At the r²SCAN level, CuTlGa3 (P4/nmm, tetragonal) shows an energy of formation of 0.01 eV/atom. According to rev-vdW-DF2, nitrosonium hexafluorophosphate ((NO)(PF6)) (R3, rhombohedral) has an energy of formation of -1.97 eV/atom.